Rb-K-Au-Bi compound Rb₂KAu₃Bi₂ [R3̄m, No. 166], shear strain of +4.5% between the [0001] and [112̄0] directions
functional: r²SCAN
mean electron mass: 0.32 electron masses

HfSi2O6 [C222], at 10 GPa
functional: PBEsol
mean electron mass: 0.60 electron masses